We ran GFN1-xTB (tight binding) on Si5Sn3 [P-43m, cubic] and found that its bulk modulus is 73 GPa.
When Si5Sn [C2/m, monoclinic] (+3% biaxial strain in the (100) plane) is calculated with LDA, the volume is 22.8 Å³ per atom.